Simulation summary

Calculations on Cu_Ga + H near the interface of amorphous SiO2 on amorphous InGaZnO4 (depth in a-InGaZnO4 = 2.8 Å, relative to interface 1) with HSE06 (remark: one site in one model; this method missed its lab check) yield a one third of the trace of the 63Cu hyperfine tensor A, atom with the most spin, charge state +2 of -119.0 MHz.